DFT results

LuAg4 (C2/m), neutral Lu vacancy, 30-atom cell; r2SCAN; density of states within about 0.4 eV of the Fermi energy: 0.335 states/eV per atom
RbSb2Se4 (P-1, No. 2), As-on-Se substitution (site 3 of 4), substitution level 1/24; HSE06 (remark: doubtful: it includes the strain energy of another functional's geometry); substitution energy E_sub: 1.9 eV
Rh3CuAl2 (P4/mmm), neutral Cu-on-Rh antisite (8-fold site), 24-atom cell; LDA; density of states within about 0.4 eV of the Fermi energy: 0.449 states/eV per atom
wolframite-type scandium tantalate, Re-on-Sc substitution, substitution level 1/4; PBEsol; cell spin magnetic moment: 2 μB
hafnium tantalum boride (HfTaB4) (P6/mmm, No. 191), vanadium-on-Hf substitution, substitution level 1/4; r2SCAN; a: 3.088 angstrom; mean distance between the dopant and its 12 nearest neighbours: 2.452 angstrom
intermetallic TiAgZn6 (P4/mmm, No. 123); r²SCAN+SOC; density of states within about 0.4 eV of the Fermi energy: 0.343 states/eV per atom
intermetallic IrNi6Ag (Fmmm, No. 69); PBEsol; density of states within about 0.4 eV of the Fermi energy: 1.540 states/eV per atom; spin polarisation near the Fermi level: -37.59 %; maximum spin magnetic moment on a single atom: 0.587 μB
Fe10GaAl5 (C2), neutral Fe-on-Al antisite (next to 10 Fe), 32-atom cell; HSE06 (remark: doubtful: the cells may differ in a second way, such as a distortion that only some of them made, so their differences needn't come from the stated change); density of states within about 0.4 eV of the Fermi energy: 0.297 states/eV per atom; spin polarisation near the Fermi level: -34.80 %; cell spin magnetic moment: 55.26 μB; maximum spin magnetic moment on a single atom: 3.135 μB
ordered Ba0.5Sr0.5Au2 (P6/mmm, No. 191), neutral Au vacancy, 24-atom supercell; r²SCAN+D4; density of states within about 0.4 eV of the Fermi energy: 0.317 states/eV per atom
Ti2TaC2N (P-3m1), neutral C vacancy, 24-atom cell; PBEsol; density of states within about 0.4 eV of the Fermi energy: 0.351 states/eV per atom
intermetallic Sc3Cu7Zn2 (C2/m, No. 12), neutral Cu vacancy (7-fold site), 36-atom supercell; r2SCAN; average outward movement of the atoms coordinating the defect site: -0.028 angstrom; maximum host-atom displacement: 0.158 angstrom
Ti2CSn (C2/m); HSE12s; K0: 148 GPa; vs observed: Ti2CSn (MAX phase, P63/mmc): bulk modulus 152 GPa
Ca2Rh3Pt (R-3m), Ni substituting for Rh, 1 in 12; r2SCAN; density of states within about 0.4 eV of the Fermi energy: 0.737 states/eV per atom
PbSnO3 (lead metastannate) (R-3, No. 148), (11-20)-oriented surface, thickness t = 10.9 Å; LDA; E_vac − E_VBM: 6.4 eV
TiSn2S6 (P-31m); PET-OMat-S (machine-learned potential) (remark: doubtful: it includes the strain energy of another functional's geometry); formation energy per atom: -0.6 eV atom⁻¹
HfZrSeTe3 (Cm), I substituting for Te (site 2 of 3), 1 in 18; rev-vdW-DF2; density of states within about 0.4 eV of the Fermi energy: 0.285 states/eV per atom